Simulation summary

Task: estimate the DFT (r2SCAN) result for nickel at a Σ = 27 (115)[1-10] symmetrical tilt boundary in an fcc copper bicrystal (Cu substitutional site, 1.4 Å off the boundary plane, 1 solute/1.00 nm²) (remark: this method missed its lab check).
Answer: solute segregation energy, referenced to a substitutional site in bulk Cu (negative values favour segregation) 0.02 eV

Task: estimate the r²SCAN ΔSCF result for a metal with a share of the trapped electrons at an O vacancy holding one H (charge -1; with two electrons trapped on metals) in amorphous In-Ga mixed oxide with a molar In-to-Ga ratio of 1:1 (remark: not checked against measurements; a learned potential made the glass; without the cell's charged background, about 0.2 eV higher per unit of positive charge; some sites may ionize in a larger cell; some sites aren't minima in HSE06; some sites include a lasting rearrangement of the glass; most sites are probably less stable than at charge +1).
Answer: Ga 2p BE shift vs. the defect-free film's Ga mean (average of 24 Ga sites) -0.53 eV, minimum Ga 2p core-level shift (CLS) across 24 Ga sites, referenced to the mean Ga binding energy in the defect-free film -1.23 eV, maximum ΔE_B(Ga 2p) over 24 Ga-occupied sites, referenced to the mean for Ga in the defect-free film 0.18 eV, site-averaged Ga 2p CLS in 3-fold oxygen coordination (15 sites, site BE minus mean Ga BE in the defect-free film) -0.48 eV, site-averaged Ga 2p CLS in 4-fold oxygen coordination (6 sites, site BE minus mean Ga BE in the defect-free film) -0.73 eV and In 3d BE shift vs. the defect-free film's In mean (average of 36 In sites) -0.46 eV

Task: estimate the harmonic transition-state theory on optB88-vdW//rev-vdW-DF2 result for the reaction Ru(CH2CHCHCH2)(PhEt)* → Ru(cyclo[C(CH2CH2)CHCHCHCHCH])(CH2CHCHCH2)* + H* on Ru(10-15) precovered with 5.9 CO per nm² (1.69 nm² cell, PhEt: ethylbenzene) (remark: the same calculation in rev-vdW-DF2 missed its lab check on clean surfaces' barriers; an adsorbed state may be short-lived; may be too fast, as any rise to the separated fragments isn't counted).
Answer: log10 k_f(200 °C) in s⁻¹ -0.4, log10 k_f(300 °C) in s⁻¹ 1.7 and log10 k_f(400 °C) in s⁻¹ 3.2

Task: estimate the LAK on r²SCAN geometries result for an O atom (bonded to 1 In and 3 Zn; 3.72 Å from the defect) at interstitial H (charge -1; as a hydroxyl; nearest metals Zn at 2.3 Å, Zn at 2.4 Å, Zn at 2.5 Å, Zn at 2.5 Å and Zn at 2.5 Å) in amorphous In-Zn mixed oxide with a molar In-to-Zn ratio of 1:3 (remark: such values missed their lab check; a learned potential made the glass; it may ionize in a larger cell; metals trap two of the electrons, and in HSE06 such forms are almost never as stable as charge +1).
Answer: C_Q(¹⁷O) 2.63 MHz

Q: What does rev-vdW-DF2 on r²SCAN+rVV10 geometries give for one He atom on defective freestanding ML 1H-MoTe2 (single Te vacancy in the top plane) (remark: r2SCAN+rVV10 missed its lab check on the few such cases measured)?
A: The E_ads in the upper-side physisorption well (negative = bound) is -0.028 eV.

Q: What does r²SCAN+rVV10 give for the reaction O-WCl4* + H2 → O-WHCl3* + HCl (co-reactant's ligand exchange; following O-H* + WCl5 → O-WCl4* + HCl; the grafted W is bonded to one O and one OH of the surface) on α-cristobalite SiO2(101) terminated by 4.9 non-geminal single silanol groups per nm² (1.63 nm² surface cell)?
A: The formed W-H bond length in the final state (FS) is 1.68 Å.

Q: What does rev-vdW-DF2 give for the reaction Rh(C2H4)2(Cp)* + O* → Rh(C2H4)2* + cyclo[CH(O)CHCHCHCH]* on Rh(111) precovered with 5.1 O per nm² (surface cell area 1.57 nm²) (remark: this method missed its lab check on clean surfaces' barriers; only an estimate, as no saddle converged)?
A: The E_a relative to separately adsorbed reactants is 1.37 eV.

Q: What does ωB97M-V//ωB97X-D3(BJ) give for gaseous CoCp(CO)(OH2) (name: aqua(carbonyl)(cyclopentadienyl)cobalt) (remark: a ground state's spin is unsure; spin-contaminated)?
A: The C 2p character of the vertically ionized orbital is 46 %, the Co 3d character of the vertically ionized orbital is 41 % and the hole-orbital RMS radius (vertical ionisation) is 1.8 Å.

Q: What does DFT (r2SCAN) give for a Ga atom (bonded to 6 O; 3.66 Å from the defect) at an O vacancy (charge 0; the missing O was bonded to 3 Ga; nearest metals Ga at 1.4 Å, Ga at 1.6 Å, Ga at 2.0 Å, Ga at 2.8 Å and Zn at 3.1 Å) in amorphous Ga-Zn mixed oxide with a molar Ga-to-Zn ratio of 5:1 (remark: such values missed their lab check; a learned potential made the glass)?
A: The C_Q(⁷¹Ga) is 21.2 MHz and the electric field gradient asymmetry parameter is 0.29.

Task: estimate the PBEsol on r²SCAN geometries result for Cr_i migration in titanium (Ti) (No. 194) (remark: not checked against measurements; a lower path may be missing).
Answer: dissolution energy of Cr at the rate-limiting saddle point (reference: bulk chromium) 2.07 eV

Q: What does ωB97X-D3(BJ) give for the gas-phase reaction of IrCl3 with SiH2Cl2 giving the oxidative-addition product Ir(SiH2Cl)Cl4 (remark: a species has a lower, rearranged form; an atom bridges the metal and another atom in the product)?
A: The interatomic distance of the former Si–Cl bond in the product is 3.97 Å, the MBO(Si···Cl) for the cleaved bond in the product is 0.03, the length of the new iridium–silicon bond in the reaction product is 2.42 Å, the MBO of the newly formed Ir–Si bond in the product is 0.68, the length of the new iridium–chlorine bond in the reaction product is 2.24 Å and the MBO of the newly formed Ir–Cl bond in the product is 0.99.

Q: What does RPBE give for a single Ru adatom at an A step (with a square microfacet) of Hf(0001) (remark: the same calculation in r2SCAN+rVV10 missed its lab check on barriers; the slab's magnetism may be an artefact)?
A: The energy barrier for adatom hops across the upper terrace is 0.322 eV, the hop barrier for an adatom attached at the step's foot, moving along the step is 0.865 eV, the exchange barrier for interlayer transport down the step, measured from the upper-edge site is 0.636 eV and the ES barrier for descent by exchange, E_saddle(step) − E_saddle(terrace) is 0.143 eV.

Q: What does r²SCAN on HSE06 geometries give for Bi on Si's site next to a vacancy of Si in diamond cubic Si (Fd-3m) (charge 0, spin 1/2, about Cs symmetry, nucleus: Si with 3 Si at 2.34 to 2.36 Å, with the most spin, mean of 2 alike) (remark: the ground state is unsure; may be spin-contaminated)?
A: The net spin within the atom's Voronoi cell is 0.442 electrons.

Task: estimate the r²SCAN molecular dynamics result for the recoil ejection of Mo from the surface of (100)-oriented molybdenum with 10.1 × 10¹⁴ fluorine atoms/cm² added to its bare surface (Mo launched straight out along the surface normal, E_recoil = 9.609 eV, 9×Mo-Mo + 2×Mo-F bonds, 1.43 Å under the highest atom, A = 0.79 nm², T = 0 K, one run).
Answer: atomic-sphere magnetic moment of the Mo at t = 119.91 fs 4.29 Bohr magnetons, atomic-sphere magnetic moment of the Mo at t = 149.33 fs 4.38 Bohr magnetons and atomic-sphere magnetic moment of the Mo at t = 188.56 fs 4.53 Bohr magnetons

Task: estimate the PBE0-D3(BJ) on r²SCAN+rVV10 geometries result for one N2 molecule in Zr2Al2O7 (amorphous) (at one cell's bottleneck, in a ring of 3 Al, 2 Zr and 5 O atoms, centred 1.27 Å from the nearest atom of the undisturbed glass, closest contact N to O 2.07 Å) (remark: not checked against measurements; a learned potential made the glass; bonds of the glass change; for the intact gas, which may also react with the glass; the gas is partly an ion, which semilocal DFT favours; one of the path's saddles is unconfirmed, so the barrier may be too low; a lower path may be missing).
Answer: E_a for permeation (highest transition state on the easiest route through the glass vs. the free gas) 5.11 eV and migration energy E_m (deepest site to the peak of the lowest-barrier path across the glass) 2.32 eV

Q: What does RPBE//rev-vdW-DF2 give for the reaction Sc(Me-amd)Cp2* → ScCp2* + Me-amd* on Al/Sc-terminated Al3Sc(111) precovered with 10.3 Sc per nm² (2.03 nm² cell, Me-amd: N,N'-dimethylacetamidinate) (remark: the barrier may be far too high, as the path may not begin at the reactant's lowest pose)?
A: The E_TS relative to the gas-phase reactant is 0.09 eV.

Q: What does r²SCAN+rVV10 give for the reaction HF(g) → HF(surface, split or whole) on GaN(10-10), with one OH on each top Ga and one H on each top N, after adsorbing 8.1 HF per nm² (0.99 nm² cell) (remark: not checked against measurements; a rebuilt layer, which a real surface needn't reach)?
A: The cumulative average reaction energy up to this coverage, starting from zero is -1.18 eV and the interval-averaged reaction energy (coverage from 6.1/nm² to the current coverage) is -1.16 eV.

Task: estimate the DFT (r2SCAN) result for a metal with a share of the trapped electrons at an O vacancy holding one H (charge -1; with two electrons trapped on metals) in a-InGaZnO4 (remark: such values missed their lab check; a learned potential made the glass; some sites may ionize in a larger cell; some sites aren't minima in HSE06; some sites include a lasting rearrangement of the glass; most sites are probably less stable than at charge +1).
Answer: site-averaged magnitude of the ⁷¹Ga NMR quadrupolar coupling C_Q (36 such Ga sites) 21.0 MHz, minimum absolute ⁷¹Ga quadrupolar coupling constant C_Q among 36 sites where that atom is Ga 10.5 MHz, ⁷¹Ga nuclear quadrupole coupling constant C_Q (largest absolute value, 36 sites with Ga in that position) 40.4 MHz and 1σ variability of the ⁷¹Ga QCC magnitude (C_Q) among 36 Ga sites 6.9 MHz

Task: estimate the DFT (r2SCAN) result for an O atom (bonded to 1 Al at 1.90 Å and 2 Hf at 2.00 to 2.12 Å; 2.7 Å from the defect's centre; 1.9 Å into the monoclinic HfO2(001) from the electrode's outer plane) at a Ti vacancy (in the electrode's outer plane) in a stack of Ti3AlC(001)/monoclinic HfO2(001)/Ti3AlC(001) (remark: one small model of the interface; atoms move off their sites; the stack's own moments are left out).
Answer: ground-state net Bader charge on the oxygen atom -1.53 e and electron accumulation on the atom upon its core ionization, counted over bands within approx. 1 eV of the Fermi level 0.00

Q: What does r²SCAN with semicore states give for an O atom (bonded to 4 In at 2.12 to 2.24 Å) in amorphous In-Zn mixed oxide with a molar In-to-Zn ratio of 5:1 (quenched structure 5, no defects) (remark: such values missed their lab check; a learned potential made the glass)?
A: The C_Q(¹⁷O) is 2.45 MHz.

Q: What does r²SCAN ΔSCF on r²SCAN+rVV10 geometries give for a surface Ti atom (bonded to 5 N, and to O of the adsorbate; 0.2 Å above the adsorbate-free surface's top heavy atom) beside intact adsorbed HCHO on bare TiN(100) (coverage 0.86 per nm²) (remark: its lab check passed, but had no case like this; its calibration, in a metal, may not carry over)?
A: The Ti 2p3/2 core-level binding energy (CLBE, Fermi-level reference, aligned to one measured peak) is 455.48 eV.

Task: estimate the HSE06-D3(BJ) on r²SCAN+rVV10 geometries result for AbC/AbC-stacked ZrSSe over SnS2 (Se, Zr and S planes from the bottom up) (stacking written from the bottom layer up, anion sites capitalized, lattice mismatch fully accommodated by strain) (remark: not checked against measurements).
Answer: electrostatic potential step Δφ across the slab (vacuum above minus below) 45.7 mV

Task: estimate the LAK on r²SCAN geometries result for an O atom (bonded to 3 Zn; to 1 Ga and 3 Zn without the defect; 2.45 Å from the defect) at interstitial H (charge -1; as a hydroxyl; nearest metals Zn at 2.2 Å, Zn at 2.4 Å, Ga at 2.4 Å, Zn at 2.7 Å and Zn at 2.8 Å) in non-crystalline In–Ga–Zn oxide with [In]:[Ga]:[Zn] = 1:3:6 (remark: such values missed their lab check; a learned potential made the glass; metals trap two of the electrons, and in HSE06 such forms are almost never as stable as charge +1; includes a lasting rearrangement of the glass).
Answer: C_Q(¹⁷O) 4.44 MHz

Q: What does hybrid DFT (HSE06) give for La_Zr–H_i in zircon (ZrSiO4) (charge +2, spin 1, about C1 symmetry, nucleus: Zr with 8 O at 2.05 to 2.31 Å, 8.31 Å from the atom with the most spin) (remark: the defect's images may have set the spin's place; the isotropic part lacks core polarization)?
A: The ⁹¹Zr anisotropic hyperfine coupling constant b (A∥ = a + 2b) is -0.23 MHz.

Q: What does DFT (r2SCAN) give for zirconium(III) nitride (ZrN) (No. 225) ([111] tensile test under a steady hydrostatic tensile preload of 2 GPa, otherwise free to deform, stress and strain zeroed after preloading)?
A: The lateral strain in the [1-10] direction at 15% elongation is -3.1 % and the lateral strain in the [1-10] direction at 17.5% elongation is -3.4 %.

Q: What does LAK with a full core hole on r²SCAN geometries give for an O atom (neighbours Zn at 1.98 Å (which has 5 O), In at 2.05 Å (5 O), In at 2.14 Å (6 O), In at 2.21 Å (6 O)) in amorphous In-Ga-Zn oxide (In:Ga:Zn = 1:3:2) (defect-free, quenched sample 6, 1 eV broadening, energy scale calibrated to ZnO's measured peak) (remark: not checked against measurements; a learned potential made the glass)?
A: The O K-edge absorption cross section at the 1st of 3 peaks is 1.01 Mb, the O K-edge XAS intensity at the top of peak 2 of 3 (as a cross section) is 0.68 Mb and the σ_peak (O K-edge XAS, peak 3 of 3) is 0.80 Mb.

Q: What does B2GP-PLYP-D3(BJ)//ωB97X-D3(BJ) give for the gas-phase dissociative ionization e⁻ + Ti(tBu)(OMe)3 → Ti(OMe)3 + tBu⁺ + 2 e⁻ (remark: not checked against measurements)?
A: The minimum energy thermochemically required for the reaction at 0 K is 8.92 eV.

Task: estimate the r²SCAN with a full core hole result for an O atom (neighbours Ga at 1.85 Å (which has 4 O), Ga at 1.92 Å (4 O), Zn at 1.96 Å (4 O); 2.76 Å from the defect) at an O vacancy (charge 0; the missing O was bonded to 2 Ga and 1 Zn; nearest metals Zn at 1.5 Å, Ga at 1.9 Å, Ga at 2.4 Å, Zn at 3.2 Å and Zn at 3.4 Å) in amorphous Ga-Zn mixed oxide with a molar Ga-to-Zn ratio of 1:2 (broadened by 1 eV, energy scale aligned to the experimental peak of ZnO) (remark: not checked against measurements; a learned potential made the glass).
Answer: O K-edge absorption cross section at the 1st of 3 peaks 1.14 Mb, O K-edge XAS intensity at the top of peak 2 of 3 (as a cross section) 0.84 Mb and σ_peak (O K-edge XAS, peak 3 of 3) 0.48 Mb

Q: What does LAK on r²SCAN geometries give for an O atom (bonded to 4 In; 3.16 Å from the defect) at interstitial H (charge -1; as H on metal; nearest metals In at 1.8 Å, In at 2.0 Å, In at 2.1 Å, Ga at 3.2 Å and In at 3.5 Å) in amorphous In-Ga oxide (In:Ga = 2:1) (remark: such values missed their lab check; a learned potential made the glass; usually not the lowest form at this charge)?
A: The C_Q(¹⁷O) is 2.38 MHz.

Q: What does rev-vdW-DF2//r²SCAN+rVV10 give for the etch step (*C)2(*CF)CF + HF(g) → (*C)2CF2 + *CHF (HF breaking the C-C dimer bond) on diamond(100)(2×1) with a single F on every dimer atom (1.01 nm² surface cell) (remark: r2SCAN+rVV10 missed its lab check on barriers)?
A: The barrier height ΔE‡ above the adsorbed pre-reaction complex is 6.03 eV, the transition-state energy relative to the separated reactants is 5.95 eV, the reverse activation energy is 0.34 eV and the overall E_a (max. rise from any state to a later state) is 6.03 eV.

Task: estimate the r²SCAN+rVV10 on rescaled rev-vdW-DF2 geometries result for N penetration into C49-TiSi2 through its Si-terminated (021) surface (axes a < c < b, the most weakly bound atom of an adsorbed layer of 4.9 N atoms/nm² (4 per cell), with the others left on the surface, from its most stable site on the surface to that up to 2.37 Å deep) (remark: not checked against measurements; the real surface would probably be partly covered by its own adatoms).
Answer: overall energy barrier without zero-point correction 1.60 eV

Task: estimate the PW6B95-D3(BJ)//ωB97X-D3(BJ) result for the gas-phase abstraction Ir(MeCp)(chd) + Cl → Ir(cyclo[CH2CHCHCHCHCH])(MeCp) + HCl (chd: 1,3-cyclohexadiene) (remark: the same calculation in ωB97M-V missed its lab check on transition metals' reaction enthalpies).
Answer: reaction enthalpy ΔH_r (298 K) -62.9 kJ/mol